Within r²SCAN, the Mössbauer signal from 197Au nuclei in tetragonal AuPt3Ba2Si4 [P-4m2, #115] is found to have an electric quadrupole splitting at the gold nucleus of 0.75 mm/s, an electric field gradient Vzz at Au of 7.04 ×10²¹ V/m² and a ηQ(Au) of 0.00.
The Mössbauer signal from 193Ir nuclei in trigonal VIrI6 [P-31m, #162] was studied in r²SCAN+rVV10, where its electric quadrupole splitting at the iridium nucleus equals 0.92 mm/s, its electric field gradient Vzz at Ir equals 5.95 ×10²¹ V/m² and its ηQ(Ir) equals 0.01.
The Mössbauer signal from 193Ir nuclei in monoclinic Ir2Ni8Cr [C2/m, #12] was studied in r²SCAN, where its electric quadrupole splitting at the iridium nucleus equals -0.26 mm/s, its electric field gradient Vzz at Ir equals -1.64 ×10²¹ V/m² and its ηQ(Ir) equals 0.26.
The 197Au Mössbauer spectrum of Fe2AuAl3 [P4/mmm] was studied in r²SCAN, where its electric quadrupole splitting at the gold nucleus equals -0.83 mm/s, its electric field gradient Vzz at Au equals -7.85 ×10²¹ V/m² and its ηQ(Au) equals 0.00.
The 193Ir Mössbauer spectrum of MgRuIrO6 [P-31c] was studied in r²SCAN, where its electric quadrupole splitting at the iridium nucleus equals 2.95 mm/s, its electric field gradient Vzz at Ir equals 19.1 ×10²¹ V/m² and its ηQ(Ir) equals 0.00.
The Mössbauer signal from 197Au nuclei in monoclinic AuNa2Sb2 [C2/m, #12] was studied in r²SCAN+rVV10, where its electric quadrupole splitting at the gold nucleus equals 2.04 mm/s, its electric field gradient Vzz at Au equals 17.8 ×10²¹ V/m² and its ηQ(Au) equals 0.71.
The Mössbauer signal from 193Ir nuclei in orthorhombic IrRh2Ni [Pmmm, #47] was studied in r²SCAN, where its electric quadrupole splitting at the iridium nucleus equals -0.30 mm/s, its electric field gradient Vzz at Ir equals -1.86 ×10²¹ V/m² and its ηQ(Ir) equals 0.46.
The 193Ir Mössbauer spectrum of ScIr2Ga7 [I4/mmm] was studied in r²SCAN, where its electric quadrupole splitting at the iridium nucleus equals -1.10 mm/s, its electric field gradient Vzz at Ir equals -7.12 ×10²¹ V/m² and its ηQ(Ir) equals 0.00.
The Mössbauer signal from 197Au nuclei in tetragonal InAuAg [I4mm, #107] was studied in r²SCAN, where its electric quadrupole splitting at the gold nucleus equals -1.56 mm/s, its electric field gradient Vzz at Au equals -14.7 ×10²¹ V/m² and its ηQ(Au) equals 0.00.
Within r²SCAN, the Mössbauer signal from 197Au nuclei in orthorhombic SnGaAu2 [Pmmn, #59] is found to have an electric quadrupole splitting at the gold nucleus of -1.40 mm/s, an electric field gradient Vzz at Au of -13.2 ×10²¹ V/m² and a ηQ(Au) of 0.08.
Within r²SCAN, the 197Au Mössbauer spectrum of Pd3Au2Sn2 [C2/m] is found to have an electric quadrupole splitting at the gold nucleus of -0.91 mm/s, an electric field gradient Vzz at Au of -8.50 ×10²¹ V/m² and a ηQ(Au) of 0.18.
The Mössbauer signal from 197Au nuclei in orthorhombic AuPd5Mg2 [Pbam, #55] was studied in r²SCAN, where its electric quadrupole splitting at the gold nucleus equals -1.46 mm/s, its electric field gradient Vzz at Au equals -13.7 ×10²¹ V/m² and its ηQ(Au) equals 0.18.
Within r²SCAN, the Mössbauer signal from 193Ir nuclei in tetragonal Zn4IrRh5 [P4/mmm, #123] is found to have an electric quadrupole splitting at the iridium nucleus of -2.11 mm/s, an electric field gradient Vzz at Ir of -13.7 ×10²¹ V/m² and a ηQ(Ir) of 0.00.
The Mössbauer signal from 197Au nuclei in tetragonal Au2CaBa [P4/mmm, #123] was studied in r²SCAN, where its electric quadrupole splitting at the gold nucleus equals -0.49 mm/s, its electric field gradient Vzz at Au equals -4.60 ×10²¹ V/m² and its ηQ(Au) equals 0.00.
Within r²SCAN, the Mössbauer signal from 193Ir nuclei in tetragonal In2PtIr [P4/mmm, #123] is found to have an electric quadrupole splitting at the iridium nucleus of 1.81 mm/s, an electric field gradient Vzz at Ir of 11.8 ×10²¹ V/m² and a ηQ(Ir) of 0.00.
Within r²SCAN+rVV10, the Mössbauer signal from 197Au nuclei in rhombohedral AuFrH2 [R-3m, #166] is found to have an electric quadrupole splitting at the gold nucleus of -10.86 mm/s, an electric field gradient Vzz at Au of -102 ×10²¹ V/m² and a ηQ(Au) of 0.00.